When CaAu<sub>4</sub>InGa<sub>2</sub> (R-3m, No. 166) is calculated with DFT (r2SCAN), the absolute value of the nuclear quadrupole coupling constant of indium is 41.1 MHz, the highest ν<sub>NQR</sub>(In) is 6.84 MHz, the main component V<sub>zz</sub> of the EFG tensor at Ga is 10.0 ×10²¹ V/m², the η<sub>Q</sub>(Ga) is 0.00, the absolute value of the nuclear quadrupole coupling constant of gallium is 41.5 MHz and the highest ν<sub>NQR</sub>(Ga) is 20.7 MHz. We ran r²SCAN+rVV10 on AgTe2 (Pa-3) and found that its formation energy from the elements is -0.03 eV atom⁻¹. We ran DFT (r2SCAN) on AlTi4S8 (F-43m) and found that its ω<sub>p</sub> is 0.85 eV, its r.m.s. Fermi speed is 1.75 ×10⁵ m/s and its bulk resistivity × electron mean free path is 123 ×10⁻¹⁶ Ω m². When Rb3Nd2AcSe6 (C2/m) is calculated with r²SCAN+rVV10, the electron DOS mass m<sub>de</sub> is 1.2 m0, the effective density of states for electrons at T = 300 K is 3.3e+19 per cm³, the energy distance from the lowest conduction band to the next is 0.40 eV, the m<sub>h</sub>* is 0.96 m0, the density of states effective mass of holes is 1.7 m0 and the effective density of states for holes at T = 300 K is 5.5e+19 per cm³. We ran r²SCAN+rVV10 shifted to the HSE06 gap on Te<sub>2</sub>O<sub>3</sub>F<sub>2</sub> (P-1, No. 2) and found that its n(589 nm) at 40° from the a axis is 2.02, its principal index of refraction at λ = 589 nm with vibration direction 35° from c is 2.09 and its principal refractive index at 589 nm (36° from b) is 2.14. When ZrTi<sub>3</sub> (Pmm2, No. 25) is calculated with DFT (r2SCAN), the λ at the reflectance dip is 390 nm and the reflectance at the dip is 55 %. We ran DFT (r2SCAN) on Ca<sub>2</sub>Zn<sub>15</sub>Al<sub>2</sub> (R-3m, No. 166) and found that its ρλ along the worst axis is 19.9 ×10⁻¹⁶ Ω m². When Sr<sub>2</sub>YPaP<sub>4</sub> (P2/m, No. 10) is calculated with r²SCAN+rVV10, the mean Sr Bader volume is 19.1 Å³, the mean Y Bader volume is 15.4 Å³, the mean Pa Bader volume is 20.5 Å³ and the mean P Bader volume is 32.7 Å³. We ran r²SCAN+rVV10 on CaSn<sub>5</sub>Te<sub>6</sub> (C2/m, No. 12) and found that its m<sub>h</sub>* (4° from c*) is 0.073 m0, its m<sub>h</sub>* (∥ b) is 0.13 m0 and its hole band mass in a direction inclined at 4° to [100] is 0.21 m0. When Ti<sub>5</sub>Ir<sub>6</sub>In (Cmmm, No. 65) is calculated with DFT (r2SCAN), the ratio of absorption cross-section to particle volume for a small sphere suspended in water at wavelengths of 400 to 700 nm is 8.0 μm²/μm³ and the ratio of absorption cross-section to particle volume for a small sphere suspended in water at wavelengths of 700 to 1350 nm is 3.8 μm²/μm³. We ran DFT (r2SCAN) on arsenopyrite-type RuSbS and found that its second-order elastic constant C<sub>11</sub> is 274 GPa, its second-order elastic constant C<sub>12</sub> is 75.3 GPa, its second-order elastic constant C<sub>13</sub> is 72.9 GPa, its second-order elastic constant C<sub>22</sub> is 315 GPa, its second-order elastic constant C<sub>23</sub> is 60.9 GPa and its second-order elastic constant C<sub>33</sub> is 280 GPa. When Na<sub>2</sub>SrOsO<sub>6</sub> (P2<sub>1</sub>/c, No. 14) is calculated with DFT (r2SCAN), the formation energy from the elements is -1.77 eV atom⁻¹. When MgIrCuGa (F-43m, No. 216) is calculated with DFT (r2SCAN), the DOS at the Fermi level (SOC included) is 0.35 per eV per atom. We ran DFT (r2SCAN) on Zn<sub>2</sub>SnS<sub>4</sub> (I-42m, No. 121) and found that its m<sub>n</sub>* parallel to the (001) plane is 0.29 m0 and its electron effective mass along the c axis is 0.35 m0. We ran DFT (r2SCAN) on Sr<sub>2</sub>MgPd<sub>4</sub>Si<sub>3</sub> (P-4m2, No. 115) and found that its ρλ along the worst axis is 24.0 ×10⁻¹⁶ Ω m². When RbSrLaBr6 (P-31c) is calculated with r²SCAN+rVV10, the band center ε_4p − E<sub>VBM</sub> of occupied Br states is -0.82 eV. We ran DFT (r2SCAN) on LaIr<sub>2</sub>In<sub>7</sub> (I4/mmm, No. 139) and found that its ρλ along the worst axis is 21.0 ×10⁻¹⁶ Ω m². When La<sub>6</sub>AgSn (I4/mmm, No. 139) is calculated with DFT (r2SCAN), the ratio of absorption cross-section to particle volume for a small sphere suspended in water at wavelengths of 400 to 700 nm is 18 μm²/μm³ and the ratio of absorption cross-section to particle volume for a small sphere suspended in water at wavelengths of 700 to 1350 nm is 3.8 μm²/μm³. When Cs<sub>2</sub>Ho<sub>2</sub>HfS<sub>6</sub> (C2/m, No. 12) is calculated with r²SCAN+rVV10 (remark: 4f levels left out), the energy above hull (E<sub>hull</sub>) is 0.0 meV per atom, the D<sub>calc</sub> is 5.02 g/cm^3 and the spin-orbit-corrected formation energy per atom is -2.098 eV atom⁻¹. We ran DFT (r2SCAN) on La<sub>12</sub>ZnSi<sub>5</sub> (Immm, No. 71) and found that its 3p orbital population per Si atom (occupied states) is 2.8 and its barycentre of the filled part of the Si 3p band referenced to the Fermi energy is -2.13 eV. We ran DFT (r2SCAN) on Ca<sub>5</sub>Zn<sub>4</sub>Sn (P4/mmm, No. 123) and found that its unscreened Drude plasma energy is 5.49 eV, its minimum principal-axis bare plasma energy ħω_p,min is 4.46 eV, its first (lowest) plasmon energy is 11.72 eV, its negative of the ratio of the real to the imaginary part of the permittivity at 633 nm is 0.51, its opaque-surface solar absorptance α<sub>sol</sub> is 31 % and its T<sub>lum</sub> (film thickness 10 nm) is 38 %. We ran DFT (r2SCAN) on SrCa<sub>2</sub>MoO<sub>6</sub> (P2<sub>1</sub>/c, No. 14) and found that its 4d orbital population per Mo atom (occupied states) is 3.3, its band center ε_4d − E<sub>VBM</sub> of occupied Mo states is -3.97 eV, its 2p orbital population per O atom (occupied states) is 5.1 and its band center ε_2p − E<sub>VBM</sub> of occupied O states is -1.78 eV. We ran DFT (r2SCAN) on FeNi5Pt6 (Cmmm) and found that its mean atoms-in-molecules (AIM) charge on Fe is 0.94 e, its mean atoms-in-molecules (AIM) charge on Ni is 0.40 e and its mean atoms-in-molecules (AIM) charge on Pt is -0.49 e. We ran DFT (r2SCAN) on Ag<sub>5</sub>Au<sub>2</sub>Zn<sub>4</sub> (C2/m, No. 12) and found that its colour parameter L* is 89, its color coordinate a* is 5, its CIE 1976 b* coordinate is 8 and its chroma (C*<sub>ab</sub>) is 9.